First-principles data

When Mg2Ir3Sn in Cmmm, orthorhombic is calculated with r2SCAN (remark: metallic, and in good metals electrons carry most of the heat), the ratio of bulk to shear moduli (K/G) is 1.83, the longitudinal elastic wave velocity (v_l) is 4.82 km/s, the transverse speed of sound is 2.71 km/s, the average elastic wave velocity v_m is 3.01 km/s, the Θ_D is 361 K and the minimal lattice thermal conductivity (k_min) is 0.92 W m⁻¹ K⁻¹.

When YPtSi2 in Cmcm, orthorhombic is calculated with r2SCAN (remark: metallic, and in good metals electrons carry most of the heat), the ratio of bulk to shear moduli (K/G) is 2.52, the longitudinal elastic wave velocity (v_l) is 5.17 km/s, the transverse speed of sound is 2.63 km/s, the average elastic wave velocity v_m is 2.95 km/s, the Θ_D is 335 K and the minimal lattice thermal conductivity (k_min) is 0.84 W m⁻¹ K⁻¹.